Calculated properties

AlB2N3 (Cm)
functional: GW (G0W0 from PBE)
calculated band gap: 3.99 eV